We ran r2SCAN+rVV10 on HF-covered rutile GeO₂(110) (5.6 HF/nm², initially bare) (1.07 nm² supercell) (remark: sensitive to the slab's thickness) and found that its mean Bader charge of added F bonded to 1 Ge is -0.74 e and its average F-Ge distance for added F with 1 bonded Ge neighbors is 1.786 Å. We ran PBEsol on HSE06 geometries on the Al_Ga–Li_Ga complex in GaN (charge 0, spin 1, about C1 symmetry, nucleus: Ga with 4 N at 1.93 to 1.95 Å, 1.95 Å from the atom with the most spin, the higher in isotropic coupling's size of 2 such) (remark: the isotropic part lacks core polarization) and found that its ⁶⁹Ga isotropic hyperfine coupling is -35.5 MHz and its dipolar hyperfine coupling T(⁶⁹Ga) (A∥ = A_iso + 2T) is 0.95 MHz. We ran binary-encounter-Bethe (BEB) theory on G0W0 levels//ωB97X-D3(BJ) on gaseous TiS (name: titanium monosulfide) (remark: not checked against measurements) and found that its electron-impact ionization rate constant (Maxwellian EEDF, T_e = 2 eV) is 1.2e-15 m³/s, its electron-impact ionization rate constant (Maxwellian EEDF, T_e = 3 eV) is 6.5e-15 m³/s, its electron-impact ionization rate constant (Maxwellian EEDF, T_e = 5 eV) is 2.8e-14 m³/s and its electron-impact ionization rate constant (Maxwellian EEDF, T_e = 10 eV) is 1e-13 m³/s. We ran r2SCAN on HSE06 geometries on the Ag_Si–Hᵢ complex in Si (charge 0, spin 1, about C3v symmetry, nucleus: Si with 1 H at 1.49 Å and 3 Si at 2.33 Å, 4.29 Å from the atom with the most spin) (remark: not fully relaxed; the isotropic part lacks core polarization) and found that its isotropic ²⁹Si hyperfine parameter A_iso is 2.59 MHz and its b(²⁹Si) (A∥ = a + 2b) is 0.27 MHz. We ran DFT-PBEsol on Mg-doped rock-salt CaO (1 Mg replacing Ca in 16 formula units) (relaxed to zero stress in Im-3m, pseudocubic axes chosen a ≤ b ≤ c) (remark: the same calculation in PBEsol on the r2SCAN+rVV10 structure missed its lab check) and found that its ε_∞ along a is 3.84, its optical dielectric constant along the b axis is 3.84 and its high-frequency dielectric constant along c is 3.84. When the reaction SiH3Cl* → SiH3* + Cl* on Co/Si-terminated CoSi(100) precovered with 3.4 CH2CHCH2 per nm² (1.17 nm² cell) is calculated with r2SCAN+rVV10//rev-vdW-DF2 (remark: the same calculation in rev-vdW-DF2 missed its lab check on clean surfaces' barriers; the layer rearranges into a higher form than its reference, and a lower one may exist; the slab's lower magnetic state isn't used), the E_a,rev (from separately adsorbed products) is 1.12 eV, the transition-state energy referenced to the vapour-phase reactant is -0.40 eV and the transition-state destabilisation relative to the clean surface, both energies referenced to the gas (positive = less stable) is 0.94 eV. When Ni3Al [Pm-3m] (L12 structure, in shear on (111) along [11-2], other stresses relaxed) is calculated with DFT-PBEsol, the relative change in shear-plane spacing at 1.4% shear strain is 0.0 %, the relative change in shear-plane spacing at 3.5% shear strain is 0.0 %, the relative change in shear-plane spacing at 7% shear strain is 0.1 % and the relative change in shear-plane spacing at 10.5% shear strain is 0.2 %. When the TS of the ligand exchange HfH₂(CH₃O)₂(g) + AlH₃(g) → HfH₃(CH₃O)(g) + AlH₂(CH₃O)(g) (on the singlet potential energy surface) is calculated with ωB97X-D3(BJ), the Al···O separation in the nascent bond is 2.28 Å and the Mayer bond order of the forming Al-O bond is 0.25. We ran r2SCAN on r2SCAN+rVV10 geometries on the adsorbed product of the step O-SiMe2(OMe)* + O3 → O-SiMe(OMe)(OOOMe)* (earlier: SiMe2(OMe)2 binds at O-H and loses OMe as MeOH) on (101)-oriented α-cristobalite SiO₂ with a single-silanol surface concentration of 4.9 × 10¹⁴ cm⁻² (adsorbate coverage of 0.61 per nm²) (remark: the product may have lower forms) and found that its adsorbate-induced VL shift vs. the surface before adsorption is -0.55 eV. We ran harmonic transition-state theory on rev-vdW-DF2 on the surface step Ru(p-cymene)(1,3-chd)* → Ru(cyclo[C(CH(CH₃)₂)CHCHC(CH₂)CHCH])(1,3-chd)* + H* on CO-precovered Ru(0001) (5.7 CO nm⁻²) (1.59 nm² cell, chd: 1,3-cyclohexadiene, cymene: p-cymene) (remark: this method missed its lab check on clean surfaces' barriers; may be too fast, as any rise to the separated fragments isn't counted) and found that its log10 of the forward rate coefficient in s⁻¹ at 200 °C is 9.7, its log10 of the forward rate coefficient in s⁻¹ at 300 °C is 10.3 and its log10 of the forward rate coefficient in s⁻¹ at 400 °C is 10.8. When a short-circuited Mo(110)/ZrO₂(001)/Mo(110) capacitor with a polar Pca2_1 film (8 cation planes thick, bcc Mo strained to fit the film, abrupt single-domain model, polarization counted from cubic fluorite, with 1 O removed for each outermost cation at its top interface, polarized away from the top interface) is calculated with r2SCAN+rVV10 (remark: not checked against measurements; an energy is sensitive to the k-mesh; includes any change in the interface's reconstruction), the energy relative to the stoichiometric interface (O₂ reference at 0 K, uncorrected) is 4.56 eV per O removed. When interstitial O near the SiO₂/4H-SiC interfaces on both polar faces (0.3 Å into the 4H-SiC from interface 1, the Si face, (0001), of 4H-SiC against SiO2, bonded to 1 C + 1 Si at charge 0, bonded to 4 Si at charge -2, Fermi level at the VBM of 4H-SiC, against O2 molecules) is calculated with DFT-r2SCAN (remark: one site in one model; not checked against measurements), the formation energy of the defect with charge q = 0 is -0.77 eV. We ran HSE06 on r2SCAN geometries on an O atom (bonded to 3 In; to 4 In without the defect; 3.20 Å from the defect) at an O vacancy holding two H (charge +2; as one H on metal and a hydroxyl; the missing O was bonded to 3 In; nearest metals In at 2.1 Å, In at 2.1 Å, In at 2.2 Å, In at 3.0 Å and In at 3.5 Å) in amorphous In-Ga-Zn-O (In:Ga:Zn = 4:1:1) (remark: such values missed their lab check; a learned potential made the glass; the structure isn't a minimum in HSE06) and found that its nuclear quadrupole coupling constant C_Q of ¹⁷O is 4.04 MHz. When Ir(hfac)(CO) + HCl → IrH(hfac)Cl(CO) (gas phase, oxidative addition) (hfac: hexafluoroacetylacetonate) is calculated with ωB97X-D3(BJ), the d(Cl–H) of the broken bond in the product is 2.86 Å, the Mayer bond order of the broken Cl-H bond in the product is 0.03, the d(Ir–Cl) of the new bond in the product is 2.28 Å, the Ir-Cl Mayer BO (bond formed, product) is 0.92, the d(Ir–H) of the new bond in the product is 1.53 Å and the Ir-H Mayer BO (bond formed, product) is 0.97. We ran DFT-HSE06 on Mn_In in InP (total magnetic moment 4 μB for q = 0 and 5 μB for q = -1) (remark: depends on the cell's size; such barriers missed their lab check, and real ones can be far lower) and found that its Marcus hole-capture barrier, q = -1 is 0.03 eV. We ran DFT-r2SCAN on a threefold As with two Ga and one As neighbour, carrying a dangling bond, near the interface of Al₂O₃ on As-terminated GaAs(001) (1.2 Å into the GaAs from interface 1, the upper As-terminated (001) face of GaAs against Al2O3, total charge 0, reaction: As• + HF → As-F + H) (remark: one path at one site in one model; the released atom ends up bonded, not free; an end point may not be fully relaxed; more than one step, with one saddle converged; the path dips below its start; only H's modes are counted; not checked against measurements) and found that its forward-barrier shift from zero-point motion with hydrogen is -0.211 eV, its ΔZPE of the forward barrier for D is -0.150 eV, its ZPE(transition state) − ZPE(final state) for hydrogen is -0.078 eV, its zero-point correction to the reverse barrier with deuterium is -0.055 eV, its zero-point vibrational energy (ZPVE) correction to the energy of reaction, with H is -0.134 eV and its ZPE(final state) − ZPE(initial state), D isotope is -0.094 eV.